{"compound": "Pt2LaO4", "space_group": "P4_2/mmc, No. 131", "method": "DFT-r2SCAN", "total magnetic moment per atom [μB/atom]": 0.00}
{"compound": "ZrSc2N3", "space_group": "P-3m1, No. 164", "method": "DFT-r2SCAN", "plasma energy (minimum over polarisation directions) [eV]": 3.55, "plasma frequency anisotropy ωp,mid/ωp,max along the principal axes": 1, "total solar absorptance of a smooth, flat surface [%]": 44, "luminous transmittance in daylight (200 nm film) [%]": 31, "quasi-static Q_LSPR (−ε1/ε2) at 555 nm": 0.00, "reflectivity at 555 nm [%]": 4}
{"compound": "MoTi4CN4", "space_group": "I4/mmm, No. 139", "method": "DFT-PBEsol", "shear modulus G [GPa]": 200, "tensile modulus [GPa]": 495}
{"compound": "TaSn2Pb4SbO13 (100)", "space_group": "C2, No. 5", "method": "DFT-r2SCAN", "E_vac − E_VBM [eV]": 5.74}
{"compound": "Al4Ru4Co4MnSc3", "space_group": "P-43m, No. 215", "method": "DFT-r2SCAN", "density [g/cm^3]": 7.09, "decomposition energy (negative if stable) [meV atom⁻¹]": 42, "cohesive energy (E_coh) [eV per atom]": 5.11, "electronic DOS g(EF) [per eV per atom]": 0.63}
{"compound": "ZnSi7P2", "space_group": "R3m, No. 160", "method": "DFT-HSE06", "calculated band gap Eg [eV]": 0.00}
{"compound": "D023 Ag3Mg", "space_group": "I4/mmm, No. 139", "method": "DFT-r2SCAN", "ΔHf [eV per atom]": -0.13}
{"compound": "CoS", "space_group": "R3m, No. 160", "method": "DFT-r2SCAN", "shear modulus G [GPa]": 80, "tensile modulus [GPa]": 201}
{"compound": "CaAg2Si2", "space_group": "I4/mmm", "system": "spin-orbit: if heavy", "method": "DFT-r2SCAN", "r2SCAN resistivity of a square wire of width 8 nm at 300 K, including any spin-orbit correction [uOhm cm]": 19.8}
{"compound": "AlAuTe2", "space_group": "Ibam, No. 72", "system": "temperature: 600, bands: hse06, carriers: electrons, doping: 19", "method": "perturbation theory (r²SCAN)", "high-frequency dielectric constant used as input to AMSET": 8.3}
{"compound": "Ta3WNi4B4", "space_group": "Pmm2", "method": "DFT-r2SCAN", "incompressibility [GPa]": 283}
{"compound": "Sn3InGeTe5", "space_group": "Cm, No. 8", "method": "r²SCAN+rVV10", "atomic volume [Å³/atom]": 30.1}